## SnSi3O8 (space group No. 10), +0.8% biaxial strain in the (001) plane
MACE-MPA-0 (machine-learned potential) results
strain energy Es: 1.589 meV/atom
mean in-plane stress σ∥ (positive = tensile): 3.471 GPa

## PbSnSTe (space group No. 25), +0.5% biaxial strain in the (001) plane
LDA results
strain energy Es: 0.405 meV/atom
mean in-plane stress σ∥ (positive = tensile): 0.471 GPa

## In2SbBi (space group No. 11), +2.4% biaxial strain in the (001) plane, other dimensions held
PET-OMAD-S (machine-learned potential) results
strain energy Es: 7.229 meV/atom
mean in-plane stress σ∥ (positive = tensile): 1.598 GPa

## Mn3SnC (space group No. 221), +2.4% biaxial strain in the (111) plane
PBEsol results
remark: doubtful
strain energy Es: 15.74 meV/atom